Task: estimate the PBEsol+DMFT result for Mo2InGaO6 in Pm.
Answer: largest long-lived d-shell local moment in the paramagnetic state 1.873 μB and largest instantaneous d-shell magnetic moment 2.225 μB

Q: What does PBEsol give for orthorhombic ScAuO3 (scandium gold oxide) in Cmmm?
A: The B0 is 156 GPa.